Calculated properties

1. La5Si3N9 (Cmce), (110) face, terminated by a half-occupied layer of La4N4 over La: r²SCAN empty surface states below conduction bottom 0.69 eV, tensile surface stress averaged over directions -0.5 N/m
2. ScAsS3 (Pnma), (101) face, terminated by As over S and S: r²SCAN+rVV10 empty surface states below conduction bottom 0.39 eV, tensile surface stress averaged over directions 0.1 N/m
3. ZnBeSe2 (P-4m2), (001) surface, ending in half a plane of Be over Se: r²SCAN empty surface states below conduction bottom 0.38 eV, tensile surface stress averaged over directions -0.7 N/m
4. NaPr2IrO6 (P21/c), (11-3) face, terminated by O over 2 O: r²SCAN (remark: 4f levels left out) empty surface states below conduction bottom 0.10 eV, tensile surface stress averaged over directions 0.1 N/m
5. PtP2O6F2 (P-3), (10-13) surface, ending in F over half a plane of O, P (out of PtP2), half a plane of O, F, O, half a plane of O, PtP (out of PtP2), half a plane of O, F, O, O and 2 O: r²SCAN+rVV10 empty surface states below conduction bottom 0.30 eV, tensile surface stress averaged over directions 0.2 N/m
6. CaVO2 (R-3m), (21-34) face, terminated by CaVO2 over CaVO2: r²SCAN+U empty surface states below conduction bottom 1.68 eV, tensile surface stress averaged over directions 1.2 N/m
7. Zn2Si2As3P (C2), (100) face, terminated by a half-occupied layer of As over ZnSi: r²SCAN empty surface states below conduction bottom 0.58 eV, tensile surface stress averaged over directions 1.2 N/m
8. Ba3P6O6N8 (P-3), (11-21) face, terminated by N over P: r²SCAN empty surface states below conduction bottom 0.56 eV, tensile surface stress averaged over directions 3.0 N/m
9. inverse spinel nickel(II) aluminate (P4122), (110) face, terminated by a half-occupied layer of Al over Ni2Al2O6: r²SCAN+U empty surface states below conduction bottom 1.18 eV, tensile surface stress averaged over directions 3.5 N/m
10. Sr3Ga3N5 (P-1), (100) face, terminated by N over 2 Sr: r²SCAN empty surface states below conduction bottom 0.32 eV, tensile surface stress averaged over directions 0.7 N/m
11. magnesium tetraboride (Pnma), (101) face, terminated by B over Mg: r²SCAN empty surface states below conduction bottom 0.65 eV, tensile surface stress averaged over directions 1.0 N/m
12. Ca2CoSi2O7 (P-421m), (100) surface, ending in O over Ca: r²SCAN+U empty surface states below conduction bottom 0.72 eV, tensile surface stress averaged over directions 0.9 N/m
13. UP2S7 (Fddd), (113) surface, ending in half a plane of S over S, half a plane of S and PS: r²SCAN+rVV10 empty surface states below conduction bottom 0.47 eV, tensile surface stress averaged over directions 0.2 N/m
14. NiInGaF6 (P312), (11-20) face, terminated by F over F and F: r²SCAN+U empty surface states below conduction bottom 0.47 eV, tensile surface stress averaged over directions 0.2 N/m
15. olivine-type Ca2SiSe4, (100) face, terminated by Ca over 2 Se: r²SCAN+rVV10 empty surface states below conduction bottom 0.34 eV, tensile surface stress averaged over directions 0.0 N/m
16. K2PbCr2O8 (R-3m), (01-12) surface, ending in O over K: r²SCAN empty surface states below conduction bottom 0.10 eV, tensile surface stress averaged over directions 0.6 N/m
17. Ba2P2TeO9 (P-1), (001) surface, ending in Te over O: r²SCAN empty surface states below conduction bottom 0.59 eV, tensile surface stress averaged over directions -0.3 N/m
18. orthorhombic inverse perovskite Ca3SiO (Pnma), (100) face, terminated by Ca over CaSiO: r²SCAN (remark: The ionisation energy lies outside the usual range, so it may be wrong) empty surface states below conduction bottom 0.18 eV, tensile surface stress averaged over directions 0.7 N/m
19. monoclinic erbium oxide hydroxide, (10-1) face, terminated by H over O: r²SCAN (remark: 4f levels left out) empty surface states below conduction bottom 0.11 eV, tensile surface stress averaged over directions 1.4 N/m
20. BeSnSb2 (I-42d), (110) face, terminated by Sb over BeSn: r²SCAN+rVV10 empty surface states below conduction bottom 0.14 eV, tensile surface stress averaged over directions 0.4 N/m
21. MgBe2N2 (P-3m1), (10-12) face, terminated by a half-occupied layer of Mg over Be: r²SCAN empty surface states below conduction bottom 3.15 eV, tensile surface stress averaged over directions 1.1 N/m
22. NiGeO3 (R-3), (0001) face, terminated by Ni over 3 O: r²SCAN+U empty surface states below conduction bottom 0.65 eV, tensile surface stress averaged over directions -1.1 N/m
23. SrTe3O8 (P42/m), (211) face, terminated by a half-occupied layer of O over Te (out of TeO), O (out of TeO), a half-occupied layer of O and SrO: r²SCAN empty surface states below conduction bottom 0.19 eV, tensile surface stress averaged over directions 0.2 N/m
24. Ca5P3H (P63/mcm), (10-10) face, terminated by P over Ca: r²SCAN empty surface states below conduction bottom 0.35 eV, tensile surface stress averaged over directions -0.1 N/m
25. magnesium tetraborate (Cmcm), (110) face, terminated by BO over 3 O: r²SCAN empty surface states below conduction bottom 1.69 eV, tensile surface stress averaged over directions 1.5 N/m
26. AgCoPO4 (P-1), (011) surface, ending in 2 O over AgCoP: r²SCAN+U empty surface states below conduction bottom 0.36 eV, tensile surface stress averaged over directions 1.7 N/m
27. MoO(SO4) (P-1), (01-1) surface, ending in S over O: r²SCAN+U empty surface states below conduction bottom 0.55 eV, tensile surface stress averaged over directions 1.5 N/m
28. C20H28N8Na2NiO6 (P-1), (012) face, terminated by H (out of 3 H) over NH (out of CNH), C (out of C2NH2), CH, CNH2 (out of C2NH2), OH, C (out of CNH), C2O, 2 H (out of 3 H) and Na: r²SCAN+rVV10 empty surface states below conduction bottom 1.11 eV, tensile surface stress averaged over directions 0.0 N/m
29. cupric iodate (P21/m), (103) face, terminated by I over IO3 (out of Cu2I2O6), 2 O, I, O (out of 3 O), Cu2IO3 (out of Cu2I2O6), 2 O, O and I: r²SCAN+rVV10 empty surface states below conduction bottom 0.52 eV, tensile surface stress averaged over directions -0.3 N/m
30. BaCu2Ge2O7 (Pnma), (100) face, terminated by O over BaGe2, 2 O and 4 O: r²SCAN empty surface states below conduction bottom 0.14 eV, tensile surface stress averaged over directions 0.9 N/m
31. monoclinic zinc diarsenide, (001) face, terminated by 2 As over ZnAs: r²SCAN empty surface states below conduction bottom 0.29 eV, tensile surface stress averaged over directions -0.3 N/m
32. CsNiI3 (P63/mmc), (11-20) surface, ending in half a plane of CsNiI over I: r²SCAN+U+rVV10 empty surface states below conduction bottom 0.73 eV, tensile surface stress averaged over directions 0.1 N/m